## a-In-Zn-O (In:Zn = 2:1) containing an H_i defect, simulation cell of 168 atoms, sample ID 5
r²SCAN + transition-state theory results
remark: a learned potential made the glass; the activation energy is too high, to judge by measurements
Ea(D) of the defect (q = +1, 100–400 °C): 1.26 eV
log₁₀(D₀ / cm² s⁻¹) for charge state +1, 100–400 °C: -1.6

## interstitial H in a non-crystalline In-Ga-Zn mixed oxide (In:Ga:Zn = 2:3:1 by moles of metal), simulation cell of 174 atoms, sample ID 8
HISS + transition-state theory with r²SCAN prefactors results
remark: a learned potential made the glass; the activation energy is too high, to judge by measurements
Ea(D) of the defect (q = +1, 100–400 °C): 1.46 eV
log₁₀(D₀ / cm² s⁻¹) for charge state +1, 100–400 °C: -1.1

## a-In-Zn-O (In:Zn = 1:1) containing an H_i defect, simulation cell of 162 atoms, sample ID 5
HSE06 (relaxed in HSE06) + transition-state theory with r²SCAN prefactors results
remark: a learned potential made the glass; the activation energy is too high, to judge by measurements
Ea(D) of the defect (q = +1, 100–400 °C): 1.34 eV
log₁₀(D₀ / cm² s⁻¹) for charge state +1, 100–400 °C: -0.7

## interstitial H in amorphous In-Sn-Zn oxide (In:Sn:Zn = 3:1:2), 145-atom sample no. 1
r²SCAN + transition-state theory results
remark: a learned potential made the glass; the activation energy is too high, to judge by measurements
Ea(D) of the defect (q = +1, 100–400 °C): 1.10 eV
log₁₀(D₀ / cm² s⁻¹) for charge state +1, 100–400 °C: -2.7

## amorphous InGaZnO4 with an O vacancy, simulation cell of 168 atoms, sample ID 8
r²SCAN + transition-state theory results
remark: a learned potential made the glass; not checked against measurements; corrected for the glass's own relaxation; a lower path may be missing
Ea(D) of the defect (q = +2, 100–400 °C): 1.26 eV
log₁₀(D₀ / cm² s⁻¹) for charge state +2, 100–400 °C: -1.8

## an O vacancy in amorphous In-Ga-Zn oxide (In:Ga:Zn = 10:1:1), 177-atom sample no. 3
r²SCAN + transition-state theory results
remark: a learned potential made the glass; not checked against measurements; corrected for the glass's own relaxation
Ea(D) of the defect (q = +2, 100–400 °C): 1.20 eV
log₁₀(D₀ / cm² s⁻¹) for charge state +2, 100–400 °C: -1.6

## an O vacancy in amorphous Ga-Zn oxide (Ga:Zn = 1:1), 162-atom sample no. 4
HSE06 (relaxed in HSE06) + transition-state theory with r²SCAN prefactors results
remark: a learned potential made the glass; not checked against measurements; corrected for the glass's own relaxation
Ea(D) of the defect (q = +2, 100–400 °C): 1.85 eV
log₁₀(D₀ / cm² s⁻¹) for charge state +2, 100–400 °C: -1.1

## V_O defect in amorphous In-Zn oxide, In/Zn = 1/3, simulation cell of 153 atoms, sample ID 4
HISS + transition-state theory with r²SCAN prefactors results
remark: a learned potential made the glass; not checked against measurements
Ea(D) of the defect (q = +2, 100–400 °C): 1.18 eV
log₁₀(D₀ / cm² s⁻¹) for charge state +2, 100–400 °C: -2.3